zinc-blende AsGa, arsenic-site oxygen paired with a vacant gallium site, charge -1, spin 1/2, about Cs symmetry, nucleus: As with 3 Ga at 2.43 to 2.47 Å, with the most spin, mean of 2 alike | DD-PBE0 on HSE06 geometries | arsenic-75 quadrupolar coupling constant C_Q: 42.6 MHz | site spin magnetisation (Voronoi-cell integration): 0.230 electrons